## surface reaction cyclo[CH(SiI3)CHCHCHCH](ads) → cyclo[CH(SiI2)CHCHCHCH](ads) + I(ads) on tetragonal MoSi2(112) (Si termination)
harmonic transition-state theory on r2SCAN+rVV10//rev-vdW-DF2 results
remark: the same calculation in rev-vdW-DF2 missed its lab check on barriers; the barrier may be too low, as DFT didn't follow the whole path
decadic logarithm of the forward rate coefficient in s⁻¹ at 200 °C: 6.4
decadic logarithm of the forward rate coefficient in s⁻¹ at 300 °C: 7.5
decadic logarithm of the forward rate coefficient in s⁻¹ at 400 °C: 8.3
log10 of the reaction probability per gas-surface collision at 300 °C: 0.0

## the reaction MoO2Cl2* + AlH3* → AlH3Cl* + MoO2Cl* on Mo(110)
harmonic transition-state theory on optB88-vdW//rev-vdW-DF2 results
remark: the same calculation in rev-vdW-DF2 missed its lab check on barriers; only an estimate, as no saddle converged
log10 of the forward rate constant in s⁻¹ at 200 °C, per site at unit coverages: -4.4
log10 of the forward rate constant in s⁻¹ at 300 °C, per site at unit coverages: -1.5
log10 of the forward rate constant in s⁻¹ at 400 °C, per site at unit coverages: 0.5

## the reaction CH3N* → CH2N* + H* on Ni-terminated δ-Ni2Si(100) (axes b < a < c)
harmonic transition-state theory on RPBE//rev-vdW-DF2 results
decadic logarithm of the forward rate coefficient in s⁻¹ at 200 °C: 5.1
decadic logarithm of the forward rate coefficient in s⁻¹ at 300 °C: 6.4
decadic logarithm of the forward rate coefficient in s⁻¹ at 400 °C: 7.4
log10 of the reverse rate constant in s⁻¹ at 300 °C, per site at unit coverages: 7.4

## CHNH2(ads) → NH2(ads) + CH(ads) on mixed-terminated (Al/Ir) IrAl(110)
harmonic transition-state theory on rev-vdW-DF2 results
remark: this method missed its lab check on barriers
decadic logarithm of the forward rate coefficient in s⁻¹ at 200 °C: 2.0
decadic logarithm of the forward rate coefficient in s⁻¹ at 300 °C: 3.9
decadic logarithm of the forward rate coefficient in s⁻¹ at 400 °C: 5.3
log10 of the reverse rate constant in s⁻¹ at 300 °C, per site at unit coverages: 5.9